Calculated properties

According to r²SCAN, Rb4PuO5 (I4, #79) has a magnitude of m_s(Pu) with SOC of 1.67 Bohr magnetons.